First-principles data

| compound | symmetry | system | functional | remark | result |
|---|---|---|---|---|---|
| AgAuHf | I4mm | - | LAK | - | density of states within about 0.2 eV of the Fermi level 0.556 states/eV per atom; mean Fermi velocity 2.502 10⁵ m/s |
| Al₆LuY | P-6m2 | - | DFT (PBEsol) | doubtful | density of states within about 0.2 eV of the Fermi level 0.363 states/eV per atom |
| EuLaPo₂ | P4/mmm | applied [001]–[100] shear of +1.5% | DFT (PBEsol) | - | density of states within about 0.2 eV of the Fermi level 0.508 states/eV per atom; mean Fermi velocity 5.363 10⁵ m/s; spin polarisation near the Fermi level 15.69 %; largest spin moment on one atom 6.885 μB; energy relative to the unstrained cell 0.286 meV/atom; shear stress 0.173 GPa |
| AgCu₂Y₃ | P4/mmm | constrained to the Y₃Au₂Ag lattice | HSE06 hybrid DFT | - | density of states within about 0.2 eV of the Fermi level 0.535 states/eV per atom |
| AlNb | P4/nmm | - | HSE06 hybrid DFT | - | density of states within about 0.2 eV of the Fermi level 0.518 states/eV per atom; mean Fermi velocity 5.222 10⁵ m/s |
| MoRbSeO₆ | P312 | uniaxial strain ∥ [11-20]: +3% | SCAN | - | density of states within about 0.2 eV of the Fermi level 0.190 states/eV per atom |
| ZnNb2B6 | P6/mmm | - | DFT-LDA | - | density of states within about 0.2 eV of the Fermi level 0.185 states/eV per atom |
| AgRh₂Sc₃ | P4/mmm | - | vdW-DF2 | doubtful | density of states within about 0.2 eV of the Fermi level 0.615 states/eV per atom |
| NbMo2 | P4/nmm | - | DFT (PBEsol) | - | density of states within about 0.2 eV of the Fermi level 0.558 states/eV per atom; shear modulus (Hill average) 99.35 GPa; Young's modulus (Hill average) 262.5 GPa; elastic constant C11 430.8 GPa; elastic constant C12 161.2 GPa; elastic constant C13 152.9 GPa |
| ZrHf₂Se₂Te₄ | P3m1 | uniaxial strain ∥ [11-20]: -1.6% | mBEEF | - | density of states within about 0.2 eV of the Fermi level 0.172 states/eV per atom |
| AlGaNi₂ | P6₃/mmc | - | DFT (PBEsol) | - | density of states within about 0.2 eV of the Fermi level 0.448 states/eV per atom; energy relative to the Fm-3m structure 45.03 meV/atom |
| MoRu2Ni | P4/mmm | - | SOGGA | - | density of states within about 0.2 eV of the Fermi level 0.670 states/eV per atom; mean Fermi velocity 4.543 10⁵ m/s |